Compound & Symmetry & Method & Result & measured \\
\hline
MnO2 & I4/m & hybrid DFT (HSE06) & HSE06 band gap reduction on ferromagnetic spin alignment 0.08 eV; HSE06 energy gap of the FM spin configuration 2.95 eV & - \\
CsLaTe4 & P4/nbm & r²SCAN+rVV10 & volume 39.1 Å³ per atom & - \\
triclinic Ge$_{5}$S$_{12}$Sr$_{2}$ & No. 1 & DFT (r2SCAN) & net magnetization 0.00 μB/atom & - \\
rhombohedral AuIn$_{2}$ & No. 166 & DFT (r2SCAN) & formation energy per atom -0.21 eV atom⁻¹ & AuIn2 (Fm-3m): formation enthalpy = -18 kcal/mol, or -0.26 eV/atom (298.15 K) \\